{"formula": "InAl3Ga2N6", "sg": "Cm", "xc": "PET-OMAD-S (machine-learned potential)", "formation energy referenced to the P31m phases of InGa5N6 and InAl5N6 [meV/atom]": -7.365}